Compound  Space group  System  Theory  Remark  Result
alpha-Al2O3  R-3c  Ta on Al's site, net spin 3 μB at charge -1 and 2 μB at charge -2  hybrid DFT (HSE06)  from an extrapolated curve; such values missed their lab check  ΔE_rel at q = -2, initial geometry q = -1 2.79 eV
m-HfO2  -  Si–Si complex (Si_{Hf}–Si_{Hf}), net spin moment: 0 μB for charge 0, 1 μB for charge -1  DFT (r2SCAN)  one charge is never the lowest (negative U); from an extrapolated curve; such values missed their lab check  ΔE_rel at q = -1, initial geometry q = 0 2.19 eV